Compound, Symmetry, System, Theory, Result, experiment
tetragonal copper cadmium germanium selenide, -, "ε_[110] = -2.4%, uniaxial", r2SCAN, a-axis length 5.708 angstrom; c lattice constant 11.26 angstrom; theoretical density 5.685 g/cm³; mean nearest-neighbor separation 2.432 angstrom; d_min(Cu–first shell) 2.403 angstrom; distance from copper to the furthest atom in its first coordination sphere 2.405 angstrom, "unstrained Cu2CdGeSe4 (stannite, I-42m): density 5.707 g/cm³ (300 K, X-ray); unstrained Cu2CdGeSe4 (α, stannite type, I-42m): a = 5.748, c = 11.053 Å"
rhombohedral GaBPAs, "R3m, #160", biaxially strained by +2.4% in the (0001) plane, optB88-vdW, volume 18.5 Å³/atom, -
trigonal NbTaVN3, "P3m1, #156", P = 6 GPa, PBEsol, density of states within about 0.2 eV of the Fermi energy 0.579 states/eV per atom, -
tetragonal LuY4P5, "I4/m, #87", -, vdW-DF2, density of states within about 0.2 eV of the Fermi energy 0.095 states/eV per atom, -
tetragonal Ga2ZnIr2Co2Fe, "P4mm, #99", -, BEEF-vdW, computed electronic band gap 0.00 eV, -
orthorhombic PdZr2Si2, "Immm, #71", -, r2SCAN, ΔHf -0.98 eV per atom, -
VNb2Cr2N5, Imm2, -, MACE-MPA-0 (machine-learned potential), volume 9.5 Å³/atom, -
orthorhombic Al6Zn6ScY2, "Fmmm, #69", "+2.4% uniaxial deformation along [001], cell otherwise fixed", LDA, density of states within about 0.4 eV of the Fermi energy 0.299 states/eV per atom, -
monoclinic Rb2H4AsPO8, "C2, #5", -, PBEsol, CBM effective mass 0.62 m0, -
ZrTiS4, P2/m, -, LDA, volume 19.1 Å³/atom, -
tetragonal GeTiO3, "I4/m, #87", -, r2SCAN, theoretical density 3.998 g/cm³; mean nearest-neighbor separation 1.841 angstrom; a-axis length 12.32 angstrom; c lattice constant 3.688 angstrom; mean Ge-site bond distance (CN = 5) 2.328 angstrom, -
trigonal PtHf2S4Te2, "P3m1, #156", same cell size and shape as Hf2ZrS4Te2, rev-vdW-DF2, density of states within about 0.2 eV of the Fermi energy 0.205 states/eV per atom, -
tetragonal Ni2HfY, "P4/mmm, #123", -, MACE-MPA-0 (machine-learned potential), volume 18.0 Å³/atom, -
orthorhombic BiSc8SbTe6, "Fmm2, #42", "ε_[010] = +1%, uniaxial", r2SCAN, a-axis length 8.382 angstrom; lattice constant b 13.75 angstrom; c lattice constant 14.51 angstrom; theoretical density 5.784 g/cm³; mean nearest-neighbor separation 2.944 angstrom; d_min(Bi–first shell) 2.973 angstrom, -
trigonal ordered WSe1.2Te0.8, "P-3m1, #164", same cell size and shape as Pt5Se6Te4, r2SCAN+rVV10, single-crystal elastic constant C33 128.4 GPa; single-crystal elastic constant C44 63.10 GPa; polycrystalline Poisson's ratio ν (Hill average) 0.308, -
monoclinic SnSc4PTe2, "P2/m, #10", -, MACE-MPA-0 (machine-learned potential), polycrystalline shear modulus in the Voigt-Reuss-Hill approximation 38.83 GPa; Young's modulus (Voigt–Reuss–Hill average) 97.10 GPa; polycrystalline Poisson's ratio ν (Hill average) 0.250; longitudinal wave velocity of the polycrystalline aggregate 4.798 km/s; polycrystalline transverse sound velocity 2.769 km/s; Debye temperature from elastic constants 317.5 K, -